Computed values

* YIn$_2$AlN$_4$ (I4/mmm), at a pressure of 2 GPa: DFT-PBE wavenumber of the lowest-lying optical phonon at the Brillouin zone centre (negative if imaginary) -292.4 cm⁻¹
* orthorhombic cesium aluminum hydride: PET-MAD-S 1.6 (machine-learned potential) wavenumber of the lowest-lying optical phonon at the Brillouin zone centre (negative if imaginary) 30.85 cm⁻¹